First-principles data

monoclinic Nb2S5 [P2/m]; HSE; calculated electronic band gap: 0.0 eV